{"compound": "tetragonal UOSe (uranium oxide selenide)", "space_group": "P4/nmm, no. 129", "system": "(113) surface plane, top layer Se, then U", "method": "DFT (r2SCAN)", "surface relaxation Δz of the outer Se atoms (relative to the slab center, outward positive) [Å]": -0.14}
{"compound": "L21 Ni2NbSn", "system": "(100) surface plane, top layer half a layer of Ni, then NbSn", "method": "DFT (r2SCAN)", "surface relaxation Δz of the outer Ni atoms (relative to the slab center, outward positive) [Å]": -0.50}